individual tungsten atom on otherwise adsorbate-free NiSi(010) (Pnma indexing, smallest lattice constant b) by r²SCAN+rVV10 (remark: the thin slab distorts; the surface is metastable, as it has a lower form) → nearest-neighbor Si distance at the lowest-energy site 2.35 angstrom, h_ad at the global-minimum site (zero at the clean surface's outermost atom) 0.59 angstrom, q_Bader at the most stable adsorption site 0.07 e, adatom local spin magnetic moment, magnitude, by Hirshfeld analysis at the energetically most favourable site 0.00 Bohr magnetons